Calculated properties

According to LC-ωPBE-D3(BJ)/SMD//B3LYP-D4, the H3O⁺-assisted cleavage of the Si–N bond of Si(NH2)3-NH2 (a Si3N4 model cluster) by H3PO4 in water (3 further explicit waters, etchant at 1 mol/L, its parts already together, associative path) (remark: this method missed its lab check; ωB97M-V's Si-N barriers are far below those from measured etch rates) has a Δ‡G at 25 °C (greatest increase from the reactants or any preceding local minimum) of 63.0 kJ mol⁻¹ and a log10(k_Eyring/s⁻¹) per bond at 25 °C with 1 mol/L pre-associated etchant of 1.8.
At the ωB97M-V/C-PCM//B3LYP-D4 level, the aqueous cleavage of the Si-N bond of Si(NHSiH3)(OH)2-NHSiH3 (a cluster model of silicon nitride) by OH⁻ with N(CH3)4⁺ (3 further explicit waters, etchant at 1 mol/L, its parts already together, associative path) (remark: this method missed its lab check; ωB97M-V's Si-N barriers are far below those from measured etch rates) shows a Δ‡G at 25 °C (greatest increase from the reactants or any preceding local minimum) of 58.9 kJ mol⁻¹ and a log10(k_Eyring/s⁻¹) per bond at 25 °C with 1 mol/L pre-associated etchant of 2.5.
According to ωB97M-V/C-PCM//B3LYP-D4, Sn–O bond cleavage in Sn(OH)F2-OSn(OH)3 (a cluster model of SnO2) by HF in aqueous solution (3 further explicit waters, etchant at 1 mol/L, a path on which the metal first binds the new group) (remark: this method missed its lab check; the metal has fewer neighbors than in many solids, so may react far more easily than its film; the metal may hold too few waters; ωB97M-V's barriers on metals are below measured ones; forms with a further bridge, which can be much lower, were left out) has a Δ‡G at 25 °C (greatest increase from the reactants or any preceding local minimum) of 68.3 kJ mol⁻¹ and a log10 of the pseudo-first-order Eyring rate constant per bond in s⁻¹ at 25 °C and 1 mol/L etchant of 0.8.
At the ωB97M-V/SMD//B3LYP-D4 level, the aqueous oxidation of the Si-H bond of Si(SiH3)2(OH)-H (a cluster model of silicon) by H2O2 with HCl (3 further explicit waters, etchant at 1 mol/L, its parts already together, multistep oxidation) (remark: this method missed its lab check) shows a Δ‡G at 25 °C (greatest increase from the reactants or any preceding local minimum) of 104.8 kJ mol⁻¹ and a log10(k_Eyring/s⁻¹) per bond at 25 °C with 1 mol/L pre-associated etchant of -5.6.
According to PBE0-D3(BJ)/SMD//B3LYP-D4, the reaction in which H3PO4 cleaves the Hf–N bond of Hf(OH)3-NHHf(OH)3, a model fragment of an oxidised hafnium nitride surface, in an aqueous medium (3 further explicit waters, etchant at 1 mol/L, an alternative to the lowest path found, a path on which the metal first binds the new group) (remark: this method missed its lab check; the metal has fewer neighbors than in many solids, so may react far more easily than its film; the metal may hold too few waters; ωB97M-V's barriers on metals are below measured ones; forms with a further bridge, which can be much lower, were left out) has a Δ‡G at 25 °C (greatest increase from the reactants or any preceding local minimum) of 77.0 kJ mol⁻¹.
At the r2SCAN-D4/SMD//B3LYP-D4 level, Sn-O bond breaking by HF2⁻(aq) in SnO2 modeled as a Sn(OH)3-OSn(OH)3 cluster (3 further explicit waters, etchant at 1 mol/L, a path on which the metal first binds the new group) (remark: this method missed its lab check; the metal has fewer neighbors than in many solids, so may react far more easily than its film; the metal may hold too few waters; ωB97M-V's barriers on metals are below measured ones; forms with a further bridge, which can be much lower, were left out) shows a Δ‡G at 25 °C (greatest increase from the reactants or any preceding local minimum) of 56.5 kJ mol⁻¹ and a log10 of the pseudo-first-order Eyring rate constant per bond in s⁻¹ at 25 °C and 1 mol/L etchant of 2.9.
At the ωB97M-V/SMD//B3LYP-D4 level, acidic Si-O hydrolysis of SiF3-OTi(OH)3 (Ti silicate cluster) with H3O⁺(aq) (3 further explicit waters, etchant at 1 mol/L, associative path) (remark: this method missed its lab check; the metal has fewer neighbors than in many solids, so may react far more easily than its film; the metal may hold too few waters; forms with a further bridge, which can be much lower, were left out) shows a Δ‡G at 25 °C (greatest increase from the reactants or any preceding local minimum) of 36.8 kJ mol⁻¹ and a log10 of the pseudo-first-order Eyring rate constant per bond in s⁻¹ at 25 °C and 1 mol/L etchant of 6.3.
According to DLPNO-CCSD(T)/CBS//B3LYP-D4 plus ωB97M-V/SMD solvation, the Si-O hydrolysis step in acidic wet etching of low-k OSG (modeled by the Si(CH3)F2-OSiH3 cluster) with aqueous H3O⁺ (3 further explicit waters, etchant at 1 mol/L, a second alternative to the lowest path found, associative path) (remark: this method missed its lab check; probably too high, as the hydronium must stay beside the bond) has a Δ‡G at 25 °C (greatest increase from the reactants or any preceding local minimum) of 110.6 kJ mol⁻¹.
According to LC-ωPBE-D3(BJ)/SMD//B3LYP-D4, the aqueous reaction of water with the SiO2 model cluster Si(OSiH3)F2-OSiH3 that breaks the Si–O bond (1 further explicit water, in pure water, an alternative to the lowest path found, associative path) (remark: this method missed its lab check) has a Δ‡G at 25 °C (greatest increase from the reactants or any preceding local minimum) of 74.0 kJ mol⁻¹.
At the ωB97M-V/C-PCM//B3LYP-D4 level, water-driven Si-H bond cleavage of the silicon native oxide model Si(OSiH3)(SiH3)2-H in aqueous solution with H3PO4 assisting (3 further explicit waters, etchant at 1 mol/L, an alternative to the lowest path found, associative path) (remark: this method missed its lab check) shows a Δ‡G at 25 °C (greatest increase from the reactants or any preceding local minimum) of 109.5 kJ mol⁻¹.
At the ωB97M-V/SMD//B3LYP-D4 level, the aqueous oxidation of the Ge-Ge bond of Ge(OGeH3)(GeH3)2-GeH3 (a cluster model of germanium under its native oxide) by peracetic acid (3 further explicit waters, etchant at 1 mol/L, multistep oxidation) (remark: this method missed its lab check; probably too high, as this functional overestimates saddles with a long O-O bond; ωB97M-V's barriers for Ge and SiGe are far above those from measured etch rates) shows a Δ‡G at 25 °C (greatest increase from the reactants or any preceding local minimum) of 103.5 kJ mol⁻¹, a log10 of the pseudo-first-order Eyring rate constant per bond in s⁻¹ at 25 °C and 1 mol/L etchant of -5.3 and a decimal logarithm of the second-order Eyring rate coefficient per bond in dm³ mol⁻¹ s⁻¹ at 25 °C and infinite dilution of -5.3.
At the ωB97M-V/SMD//B3LYP-D4 level, the aqueous etch step in which water breaks the Ge-O bond of Ge(OH)F2-OSiH3 (cluster model for SiGe oxide) (3 further explicit waters, in pure water, associative path) (remark: this method missed its lab check) shows an effective activation Gibbs energy at 25 °C (maximum rise above the lowest preceding minimum, reactants and off-path minima included) of 26.1 kJ mol⁻¹ and a base-10 logarithm of the per-bond Eyring rate (s⁻¹) in neat water at 25 °C of 8.2.
At the r2SCAN-D4/SMD//B3LYP-D4 level, In-O cleavage by HCl(aq) in a model of In silicate (cluster: [In(OH)3-OSi(OH)3]⁻) (3 further explicit waters, etchant at 1 mol/L, its parts already together, an alternative to the lowest path found, a path on which the metal first binds the new group) (remark: this method missed its lab check; the metal has fewer neighbors than in many solids, so may react far more easily than its film; the metal may hold too few waters; ωB97M-V's barriers on metals are below measured ones; forms with a further bridge, which can be much lower, were left out) shows a Δ‡G at 25 °C (greatest increase from the reactants or any preceding local minimum) of 18.5 kJ mol⁻¹.
According to ωB97M-V/SMD//B3LYP-D4, the aqueous cleavage of the Si-N bond of Si(OH)3-NH2 (a cluster model of silicon nitride) by HF2⁻ (1 further explicit water, etchant at 1 mol/L, associative path) (remark: this method missed its lab check; with so few waters the barrier may be far off; ωB97M-V's Si-N barriers are far below those from measured etch rates) has a Δ‡G at 25 °C (greatest increase from the reactants or any preceding local minimum) of 47.1 kJ mol⁻¹, a log10 of the pseudo-first-order Eyring rate constant per bond in s⁻¹ at 25 °C and 1 mol/L etchant of 4.5 and a decimal logarithm of the second-order Eyring rate coefficient per bond in dm³ mol⁻¹ s⁻¹ at 25 °C and infinite dilution of 4.5.
According to ωB97M-V/SMD//B3LYP-D4, the reaction of Si(OH)3-OH with water, assisted by HF, that cleaves its Si-O bond in aqueous solution (3 further explicit waters, etchant at 1 mol/L, associative path) (remark: this method missed its lab check) has a Δ‡G at 25 °C (greatest increase from the reactants or any preceding local minimum) of 83.1 kJ mol⁻¹, a log10 of the pseudo-first-order Eyring rate constant per bond in s⁻¹ at 25 °C and 1 mol/L etchant of -1.8 and a decimal logarithm of the second-order Eyring rate coefficient per bond in dm³ mol⁻¹ s⁻¹ at 25 °C and infinite dilution of -1.8.
According to ωB97M-V/C-PCM//B3LYP-D4, Al–N bond scission in Al(NH2)2(NH3)-NHAl(NH2)2(NH3), a molecular model of AlN, via acidic hydrolysis with H3O⁺ in water (3 further explicit waters, etchant at 1 mol/L, hydrolysis) (remark: this method missed its lab check; the metal has fewer neighbors than in many solids, so may react far more easily than its film; the metal may hold too few waters; ωB97M-V's barriers on metals are below measured ones; forms with a further bridge, which can be much lower, were left out) has a Δ‡G at 25 °C (greatest increase from the reactants or any preceding local minimum) of 50.3 kJ mol⁻¹ and a log10 of the pseudo-first-order Eyring rate constant per bond in s⁻¹ at 25 °C and 1 mol/L etchant of 4.0.
At the PBE0-D3(BJ)/SMD//B3LYP-D4 level, Si-Si bond scission of SiH3-SiH3 by water in aqueous solution (silicon cluster model) (2 further explicit waters, in pure water, an alternative to the lowest path found, direct path with no adduct) (remark: this method missed its lab check) shows a Δ‡G at 25 °C (greatest increase from the reactants or any preceding local minimum) of 156.1 kJ mol⁻¹.
At the LC-ωPBE-D3(BJ)/SMD//B3LYP-D4 level, water attack on Si(OH)3-OH with Si–O bond rupture under aqueous conditions (1 further explicit water, in pure water, an alternative to the lowest path found, associative path) (remark: this method missed its lab check) shows a Δ‡G at 25 °C (greatest increase from the reactants or any preceding local minimum) of 105.7 kJ mol⁻¹.
According to PBE0-D3(BJ)/SMD//B3LYP-D4, the aqueous cleavage of the Si-Si bond of Si(SiH3)(OH)2-SiH3 (a cluster model of silicon) by OH⁻ (6 further explicit waters, etchant at 1 mol/L, associative path) (remark: this method missed its lab check) has a Δ‡G at 25 °C (greatest increase from the reactants or any preceding local minimum) of 59.7 kJ mol⁻¹ and a log10 of the pseudo-first-order Eyring rate constant per bond in s⁻¹ at 25 °C and 1 mol/L etchant of 2.3.
According to r2SCAN-D4/SMD//B3LYP-D4, the aqueous cleavage of the Si-Si bond of SiH(SiH3)2-SiH3 (a cluster model of silicon) by water (6 further explicit waters, in pure water, associative path) (remark: this method missed its lab check) has a Δ‡G at 25 °C (greatest increase from the reactants or any preceding local minimum) of 133.5 kJ mol⁻¹ and a base-10 logarithm of the per-bond Eyring rate (s⁻¹) in neat water at 25 °C of -10.6.
At the ωB97M-V/SMD//B3LYP-D4 level, Si–Cl bond cleavage by F⁻ in Si(SiH3)3–Cl (a cluster model of halogen-etched silicon) in aqueous solution (6 further explicit waters, etchant at 1 mol/L, associative path) (remark: this method missed its lab check; rough, as its top isn't a saddle) shows a Δ‡G at 25 °C (greatest increase from the reactants or any preceding local minimum) of 22.5 kJ mol⁻¹, a log10 of the pseudo-first-order Eyring rate constant per bond in s⁻¹ at 25 °C and 1 mol/L etchant of 8.9 and a decimal logarithm of the second-order Eyring rate coefficient per bond in dm³ mol⁻¹ s⁻¹ at 25 °C and infinite dilution of 8.9.
According to LC-ωPBE-D3(BJ)/SMD//B3LYP-D4, the aqueous cleavage of the Ge-O bond of Ge(OH)F2-OSiH3 (a cluster model of SiGe's oxide) by HF (3 further explicit waters, etchant at 1 mol/L, an alternative to the lowest path found, associative path) (remark: this method missed its lab check) has a Δ‡G at 25 °C (greatest increase from the reactants or any preceding local minimum) of 47.6 kJ mol⁻¹.
At the DLPNO-CCSD(T)/CBS//B3LYP-D4 plus ωB97M-V/SMD solvation level, the aqueous cleavage of the Si-N bond of SiF3-NHSiH3 (a cluster model of silicon nitride) by acid hydrolysis with H3O⁺ (2 further explicit waters, etchant at 1 mol/L, associative path) (remark: this method missed its lab check; ωB97M-V's Si-N barriers are far below those from measured etch rates) shows a Δ‡G at 25 °C (greatest increase from the reactants or any preceding local minimum) of 55.6 kJ mol⁻¹ and a log10 of the pseudo-first-order Eyring rate constant per bond in s⁻¹ at 25 °C and 1 mol/L etchant of 3.0.
According to ωB97M-V/C-PCM//B3LYP-D4, the aqueous oxidation of the Si-Si bond of Si(AsH2)(SiH3)(OH)-SiH3 (a cluster model of silicon with arsenic) by H2O2 (3 further explicit waters, etchant at 1 mol/L, multistep oxidation) (remark: this method missed its lab check) has a Δ‡G at 25 °C (greatest increase from the reactants or any preceding local minimum) of 90.9 kJ mol⁻¹ and a log10 of the pseudo-first-order Eyring rate constant per bond in s⁻¹ at 25 °C and 1 mol/L etchant of -3.1.
According to ωB97M-V/C-PCM//B3LYP-D4, the aqueous cleavage of the W-O bond of WO2(OH)-OWO2OH (a cluster model of WO3) by OH⁻ (1 further explicit water, etchant at 1 mol/L, hydrolysis) (remark: this method missed its lab check; the metal has fewer neighbors than in many solids, so may react far more easily than its film; the metal may hold too few waters; with so few waters the barrier may be far off; ωB97M-V's barriers on metals are below measured ones; forms with a further bridge, which can be much lower, were left out) has a Δ‡G at 25 °C (greatest increase from the reactants or any preceding local minimum) of 36.0 kJ mol⁻¹ and a log10 of the pseudo-first-order Eyring rate constant per bond in s⁻¹ at 25 °C and 1 mol/L etchant of 6.5.
At the LC-ωPBE-D3(BJ)/SMD//B3LYP-D4 level, Si–O bond cleavage in the low-k organosilicate cluster model Si(CH3)2(OH)–OSi(OH)3 by HF with H3PO4 in aqueous solution (3 further explicit waters, etchant at 1 mol/L, its parts already together, an alternative to the lowest path found, associative path) (remark: this method missed its lab check) shows a Δ‡G at 25 °C (greatest increase from the reactants or any preceding local minimum) of 81.0 kJ mol⁻¹.
At the r2SCAN-D4/SMD//B3LYP-D4 level, the cleavage of the Si–N bond of the silicon nitride cluster model Si(OH)3-NH2 by HF in aqueous solution (2 further explicit waters, etchant at 1 mol/L, associative path) (remark: this method missed its lab check; ωB97M-V's Si-N barriers are far below those from measured etch rates) shows a Δ‡G at 25 °C (greatest increase from the reactants or any preceding local minimum) of 23.3 kJ mol⁻¹ and a log10 of the pseudo-first-order Eyring rate constant per bond in s⁻¹ at 25 °C and 1 mol/L etchant of 8.7.
According to ωB97M-V/SMD//B3LYP-D4, the aqueous cleavage of the Si-N bond of SiF3-N(SiH3)2 (a cluster model of silicon nitride) by acid hydrolysis with H3O⁺ (2 further explicit waters, etchant at 1 mol/L, associative path) (remark: this method missed its lab check; ωB97M-V's Si-N barriers are far below those from measured etch rates) has a Δ‡G at 25 °C (greatest increase from the reactants or any preceding local minimum) of 74.1 kJ mol⁻¹, a log10 of the pseudo-first-order Eyring rate constant per bond in s⁻¹ at 25 °C and 1 mol/L etchant of -0.2 and a decimal logarithm of the second-order Eyring rate coefficient per bond in dm³ mol⁻¹ s⁻¹ at 25 °C and infinite dilution of -0.2.
At the ωB97M-V/SMD//B3LYP-D4 level, attack of two HF on the B–O bond of B(OH)F-OSi(OH)3 (borosilicate glass cluster model) in water (3 further explicit waters, etchant at 1 mol/L, its parts already together, an alternative to the lowest path found, associative path) (remark: this method missed its lab check) shows a Δ‡G at 25 °C (greatest increase from the reactants or any preceding local minimum) of 39.8 kJ mol⁻¹.
At the ωB97M-V/C-PCM//B3LYP-D4 level, the aqueous cleavage of the Si-Si bond of SiH(SiH3)F-SiH3 (a cluster model of silicon) by OH⁻ with N(CH3)4⁺ (3 further explicit waters, etchant at 1 mol/L, its parts already together, associative path) (remark: this method missed its lab check) shows a Δ‡G at 25 °C (greatest increase from the reactants or any preceding local minimum) of 34.2 kJ mol⁻¹ and a log10(k_Eyring/s⁻¹) per bond at 25 °C with 1 mol/L pre-associated etchant of 6.8.
At the LC-ωPBE-D3(BJ)/SMD//B3LYP-D4 level, the combined attack of HF and H3O⁺ on an Al(OH)F(H2O)-NHAl(OH)2(H2O) cluster representing AlN with Al–N bond rupture in aqueous medium (3 further explicit waters, etchant at 1 mol/L, its parts already together, a path on which the metal first binds the new group) (remark: this method missed its lab check; the metal has fewer neighbors than in many solids, so may react far more easily than its film; the metal may hold too few waters; ωB97M-V's barriers on metals are below measured ones; forms with a further bridge, which can be much lower, were left out) shows a Δ‡G at 25 °C (greatest increase from the reactants or any preceding local minimum) of 56.2 kJ mol⁻¹ and a log10(k_Eyring/s⁻¹) per bond at 25 °C with 1 mol/L pre-associated etchant of 2.9.
According to LC-ωPBE-D3(BJ)/SMD//B3LYP-D4, the Si-O bond-breaking step in wet etching of low-k SiCOH (modeled by the Si(CH3)(OH)2-OSiH3 cluster) by HF in water (4 further explicit waters, etchant at 1 mol/L, associative path) (remark: this method missed its lab check) has a Δ‡G at 25 °C (greatest increase from the reactants or any preceding local minimum) of 71.2 kJ mol⁻¹ and a log10 of the pseudo-first-order Eyring rate constant per bond in s⁻¹ at 25 °C and 1 mol/L etchant of 0.3.